Computed values

* ordered PbHf2.5Zr0.5O7 in No. 6: SevenNet-l3i5+D3(BJ) (machine-learned potential) energy of mixing from PbZr3O7 and PbHf3O7 in the P21/m structure -0.585 meV/atom